{"compound": "tetragonal tantalum vanadium oxide Ta₂VO₆", "space_group": "P4₂/mnm, tetragonal", "system": "Sc_V, 1 in 4", "method": "HSE", "remark": "not the ground state; doubtful", "net spin moment of the cell [μB]": 10}
{"compound": "Pb2O3", "space_group": "P21/c", "system": "(001) surface, 7.2 Å film", "method": "r²SCAN", "electron affinity [eV]": 4.44}
{"compound": "tetragonal Ca-Rh-Al compound CaRh₂Al₂", "space_group": "P4/mbm, tetragonal", "system": "(100) surface, 3.7 Å film", "method": "HSE", "work function [eV]": 4.06}
{"compound": "tetragonal magnesium zirconium nitride MgZr₃N₄", "space_group": "I4/mmm, tetragonal", "method": "r²SCAN+SOC", "density of states within about 0.4 eV of the Fermi level [states/eV per atom]": 0.212}
{"compound": "orthorhombic tungsten phosphide WP₂", "space_group": "Cmc2₁, orthorhombic", "system": "C_P (5-fold site), 4.17% C", "method": "MVS", "density of states within about 0.4 eV of the Fermi level [states/eV per atom]": 0.182}
{"compound": "Ir3PtAl4", "space_group": "P4/mmm", "system": "neutral H interstitial, 32-atom cell", "method": "r²SCAN", "largest shift of a host atom [Å]": 0.199}
{"compound": "Pd-Zn compound Pd₂Zn₅", "system": "film with its surfaces parallel to the (100) planes, about 13 Å thick, with Mg for the outermost Zn", "method": "GGA-PBEsol", "work function [eV]": 4.04}
{"compound": "MnCoSn4", "space_group": "I422", "system": "(100) surface, 6.4 Å film", "method": "MACE-MPA-0 (machine-learned potential)", "surface energy [J/m²]": 0.70}